Relaxed structures from a DFT study of these cases:
- the reaction Zr(acnac)* + Hacnac(g) → Zr(acnac)2* + H* (on O) (acnac = 4-iminopent-2-en-2-olate) at a top Zr atom (originally bonded to 6 O) on bare monoclinic ZrO2(-111)
- a top Zr atom (originally bonded to 6 O) carrying 1 acnac (the surface has 1 H on its O atoms; acnac = 4-iminopent-2-en-2-olate) on bare monoclinic ZrO2(-111)
- a top Zr atom (originally bonded to 6 O) carrying 2 acnac (the surface has 2 H on its O atoms; acnac = 4-iminopent-2-en-2-olate) on bare monoclinic ZrO2(-111)

They can include metastable forms and reference structures, such as a clean host or a free molecule. Learned potentials proposed many of the starting structures, and made any amorphous part.

A slab (C10H18N2O74Zr36), relaxed in r2SCAN+rVV10 with the first 36 atoms held:
140
Lattice="11.9703 0 0 -4.9808 11.1149 0 0 0 27.5" pbc="T T F"
O 8.003 3.232 6
O 2.352 6.937 6
O -3.298 10.642 6
O 10.682 0.442 6.446
O 5.031 4.147 6.446
O -0.619 7.852 6.446
O 4.436 0.532 6.537
O -1.214 4.237 6.537
O 5.106 7.942 6.537
O 8.232 0.659 6.926
Zr 9.528 2.347 6.899
O 2.582 4.364 6.926
Zr 3.877 6.052 6.899
O -3.069 8.069 6.926
Zr -1.773 9.757 6.899
O 1.8 2.027 7.142
O 8.12 5.732 7.142
O 2.47 9.437 7.142
Zr 3.832 2.599 7.155
Zr -1.819 6.304 7.155
Zr 4.501 10.009 7.155
Zr 6.307 0.128 7.431
Zr 0.589 0.353 7.428
Zr 0.657 3.833 7.431
Zr 6.909 4.058 7.428
Zr 6.976 7.538 7.431
Zr 1.258 7.763 7.428
O 5.876 2.143 7.948
O 0.226 5.848 7.948
O 6.546 9.553 7.948
O -0.562 2.257 8.149
O 5.758 5.962 8.149
O 0.108 9.667 8.149
O 8.593 3.098 8.498
O 2.943 6.803 8.498
O -2.708 10.508 8.498
O 3.766 2.941 9.141
O -1.897 6.624 9.136
O 4.427 10.35 9.132
O 6.69 0.202 9.511
O 1.037 3.899 9.521
O 7.351 7.594 9.508
O 0.252 0.323 9.736
O 6.572 4.011 9.723
O 0.917 7.71 9.725
Zr 5.545 2.062 10.061
Zr -0.107 5.769 10.055
Zr 6.219 9.476 10.051
O 4.268 0.469 10.273
Zr -0.274 2.294 10.346
O -1.381 4.166 10.315
Zr 6.044 5.985 10.281
O 4.936 7.874 10.298
Zr 0.408 9.692 10.281
Zr 8.611 3.559 10.497
O 4.081 5.432 10.545
Zr 2.95 7.284 10.515
O -1.56 9.136 10.539
Zr -2.693 10.967 10.502
O 9.737 1.73 10.566
Zr 8.435 0.141 10.765
Zr 2.803 3.862 10.76
Zr -2.862 7.579 10.753
O 1.823 1.864 11.098
O 8.114 5.562 11.103
O 2.47 9.276 11.084
O 7.316 1.992 11.294
O 1.648 5.678 11.297
O -4 9.397 11.252
O 4.591 3.028 11.638
O -1.075 6.741 11.609
O 5.237 10.429 11.603
O 6.039 6.316 12.347
O 0.416 10.083 12.311
O -0.208 2.637 12.422
O 8.913 3.637 12.717
O 3.226 7.287 12.688
O -2.413 11.022 12.68
O -3.221 7.458 12.839
O 8.082 0.008 12.871
O 2.479 3.721 12.877
Zr 1.53 1.71 13.238
Zr 7.807 5.468 13.266
Zr 2.1 9.209 13.371
Zr 7.735 2.015 13.531
Zr 2.013 5.686 13.518
O 5.714 1.487 13.616
Zr 4.556 3.272 13.622
O 0.008 5.146 13.615
Zr -1.118 7.025 13.579
O 6.332 8.839 13.557
Zr -3.611 9.416 13.582
Zr 5.197 10.67 13.571
O 0.258 0.142 13.783
O 6.596 3.862 13.793
Zr 5.039 7.256 13.802
O 0.922 7.52 13.757
Zr -1.313 3.605 13.947
Zr -0.507 10.931 13.865
O 9.767 1.541 13.995
O -1.559 9.015 14.131
O 4.039 5.329 14.224
O -2.373 5.536 14.302
O 3.32 1.718 14.373
O 3.971 9.109 14.378
O 1.058 10.13 14.822
O 6.745 6.486 14.911
O 0.616 2.839 14.959
H 7.301 7.199 15.284
O -3.81 9.026 15.59
H 6.964 0.604 15.677
N 7.477 1.494 15.732
N 1.717 5.69 15.83
O 9.854 3.381 15.865
H 1.884 6.674 16.045
H 7.32 9.254 15.999
H 1.09 0.547 16.281
C 0.817 2.669 16.251
H 11.408 1.099 16.53
C 0.483 1.31 16.778
H -2.415 5.91 16.782
C 7.442 1.986 16.937
C 9.168 3.835 16.863
C 1.566 5.033 16.941
C 1.252 3.642 17.11
C 8.062 3.196 17.377
C 9.677 5.093 17.498
H 6.283 0.298 17.621
H -1.223 4.989 17.694
H 0.627 1.239 17.854
C 6.64 1.26 17.989
H 1.303 3.32 18.143
H 1.891 6.834 18.095
C 1.742 5.766 18.248
H 5.775 1.867 18.269
H 7.67 3.603 18.302
H 9.152 5.342 18.418
H 2.611 5.364 18.776
H 7.231 1.109 18.895
H 0.878 5.616 18.898
